Computed values

Compound, Symmetry, Case, Functional, Remark, Work function Φ [eV]
YVSi2, "Pmc21, no. 26", "(010)-oriented surface, t_film = 10.8 Å", PBE, -, 3.16
AgSe, -, "(110) film, about 10 Å thick, with Br for the outermost Se", PBEsol, -, 5.90
ZrVC2, R-3m, "(11-20) surface, 7.8 Å film", PBEsol, -, 3.67
rock-salt LuSe, Fm-3m, "(110) surface, 4.0 Å film", PBE, -, 3.18
Pb3Si2C3, P3m1, "sheet, 2 layers", WC, doubtful, 4.03
NbS2, "I41/amd, no. 141", "(001)-oriented surface, t_film = 7.2 Å", RPBE, -, 4.90
CoNiB2, "Amm2, no. 38", "(010)-oriented surface, t_film = 4.4 Å", LDA, -, 5.02
HfTaS2Te2, "P2/m, no. 10", "sheet, 1-layer", rev-vdW-DF2, -, 4.74